Simulation summary

1. orthorhombic Ti3RhC in Cmcm, #63: r²SCAN mean Bader basin volume (Ti) 10.4 Å³, mean Bader basin volume (Rh) 24.5 Å³, mean Bader basin volume (C) 13.2 Å³
2. orthorhombic C3H10Cl2N2Pd in Pbcm, #57: r2SCAN+rVV10 mean Bader basin volume (N) 11.4 Å³, mean Bader basin volume (H) 5.2 Å³, mean Bader basin volume (Pd) 18.4 Å³, mean Bader basin volume (C) 8.0 Å³, mean Bader basin volume (Cl) 30.6 Å³
3. orthorhombic CaAgGa in Pnma, #62: r²SCAN mean Bader basin volume (Ca) 14.5 Å³, mean Bader basin volume (Ag) 27.3 Å³, mean Bader basin volume (Ga) 23.8 Å³
4. tetragonal Zr2WNi in P4/mmm, #123: r²SCAN mean Bader basin volume (Zr) 14.4 Å³, mean Bader basin volume (W) 22.9 Å³, mean Bader basin volume (Ni) 18.6 Å³
5. monoclinic Mg3InGa in P21/m, #11: r²SCAN mean Bader basin volume (Mg) 8.8 Å³, mean Bader basin volume (In) 42.7 Å³, mean Bader basin volume (Ga) 36.5 Å³
6. tetragonal La2Ag4ZnGa3 in P-4m2, #115: r²SCAN mean Bader basin volume (La) 23.6 Å³, mean Bader basin volume (Ag) 22.5 Å³, mean Bader basin volume (Zn) 17.0 Å³, mean Bader basin volume (Ga) 19.0 Å³
7. orthorhombic FeRu3O6 in Cmmm, #65: r2SCAN+U mean Bader basin volume (Fe) 10.6 Å³, mean Bader basin volume (Ru) 12.2 Å³, mean Bader basin volume (O) 10.6 Å³
8. tetragonal HfNb2Zn in P4/mmm, #123: r²SCAN mean Bader basin volume (Hf) 15.7 Å³, mean Bader basin volume (Nb) 19.0 Å³, mean Bader basin volume (Zn) 17.8 Å³
9. Y6Mg5Bi in Immm: r²SCAN mean Bader basin volume (Y) 22.8 Å³, mean Bader basin volume (Mg) 29.4 Å³, mean Bader basin volume (Bi) 45.7 Å³
10. cubic Ti4Rh7Si6 in Im-3m, #229: r²SCAN mean Bader basin volume (Ti) 9.9 Å³, mean Bader basin volume (Rh) 17.4 Å³, mean Bader basin volume (Si) 13.2 Å³
11. YCo4Ge6 in I-42m: r²SCAN mean Bader basin volume (Y) 14.4 Å³, mean Bader basin volume (Co) 12.4 Å³, mean Bader basin volume (Ge) 16.9 Å³
12. orthorhombic Sb2Se3 in Pnma: r2SCAN+rVV10 mean Bader basin volume (Sb) 26.4 Å³, mean Bader basin volume (Se) 32.1 Å³
13. trigonal MnCoAs2 in P-3m1, #164: r²SCAN mean Bader basin volume (Mn) 11.4 Å³, mean Bader basin volume (Co) 11.0 Å³, mean Bader basin volume (As) 19.7 Å³
14. tetragonal Eu2H2ICl in P4mm, #99: r²SCAN mean Bader basin volume (Eu) 20.3 Å³, mean Bader basin volume (H) 10.0 Å³, mean Bader basin volume (I) 43.1 Å³, mean Bader basin volume (Cl) 29.1 Å³
15. triclinic C13H14BrNO3S in P-1, #2: r2SCAN+rVV10 mean Bader basin volume (C) 10.7 Å³, mean Bader basin volume (H) 5.6 Å³, mean Bader basin volume (O) 17.2 Å³, mean Bader basin volume (N) 13.2 Å³, mean Bader basin volume (S) 5.0 Å³, mean Bader basin volume (Br) 36.9 Å³
16. LiAgCaCl4 in Imma: r²SCAN mean Bader basin volume (Li) 3.8 Å³, mean Bader basin volume (Ag) 23.9 Å³, mean Bader basin volume (Ca) 13.0 Å³, mean Bader basin volume (Cl) 31.8 Å³